Simulation summary

- Hg2Cd3S3Se2(11-20) [No. 160], film thickness 4.3 Å: r2SCAN+D3(BJ)-ATM (remark: doubtful: it includes the strain energy of another functional's geometry) surface energy 0.36 J/m2
- ordered GeTe0.5Se0.5 [No. 160]: PET-OMat-S (machine-learned potential) volume 26.1 Å³/atom
- Cd3Na2S4 [No. 215], neutral sodium-site vacancy (site 2 of 2), 36-site supercell: DFT-PBEsol calculated widest gap near the Fermi level 1.322 eV, calculated gap between filled and empty levels 0.000 eV
- ordered Hf0.75Ti0.25C [No. 12], neutral hafnium-site vacancy (site 1 of 2), 32-site supercell: DFT-PBEsol mean outward shift of the defect site's first shell of neighbours 0.076 Å, largest shift of a host atom 0.085 Å
- AlGaIn5N7 [No. 8], arsenic on the nitrogen site (site 2 of 7), 1 out of 21: PBE+D3(BJ) (remark: doubtful: it includes the strain energy of another functional's geometry) substitution energy 1.61 eV
- BiLiSeTe(100) [No. 31], film thickness 4.4 Å: DFT (r2SCAN) calculated band gap 1.48 eV
- AlScO3 [No. 161]: SevenNet-0 (machine-learned potential) shear modulus (Hill average) 94.50 GPa, Young's modulus (Hill average) 242.1 GPa, elastic constant C11 352.6 GPa, elastic constant C12 160.8 GPa, elastic constant C13 106.5 GPa, elastic constant C33 247.5 GPa; vs measured: AlScO3 (perovskite, Pnma): shear modulus 140 GPa (isotropic aggregate value)
- V2NbTaO10 [No. 6], neutral oxygen-site vacancy (site 8 of 8), 28-site supercell: DFT-PBE mean outward shift of the defect site's first shell of neighbours 0.333 Å, largest shift of a host atom 0.358 Å
- GaIn3Se3S [No. 156], neutral gallium self-interstitial, 32-site supercell: PBE+D3(BJ) largest shift of a host atom 0.214 Å
- Co2BeSi(110) [No. 225], film thickness 7.5 Å: DFT-PBEsol work function 5.18 eV
- IrPtO4 [Cmmm], (010) surface, 12.9 Å film: DFT-PBE density of states within about 0.2 eV of the Fermi level 0.598 states/eV per atom
- InAlYN3 [No. 156]: DFT-PBEsol formation energy -0.84 eV/atom
- TiSi [Cmmm], (010) surface, 6.2 Å film: LDA (VWN) (remark: doubtful: it includes the strain energy of another functional's geometry) surface energy 1.47 J/m2
- Mo2W [No. 69]: optB88-vdW density of states within about 0.2 eV of the Fermi level 0.586 states/eV per atom, mean Fermi velocity 7.417 10⁵ m/s
- SnO2 [P3221]: DFT-PBEsol calculated widest gap near the Fermi level 1.780 eV, calculated gap between filled and empty levels 1.780 eV; vs measured: SnO2 (P42/mnm): band gap 3.6 eV (n-type)
- KRbNiO2 [Cmcm]: DFT (r2SCAN) (remark: doubtful: it includes the strain energy of another functional's geometry) energy of mixing from Rb2NiO2 and K2NiO2 in the I4/mmm structure 7.581 meV/atom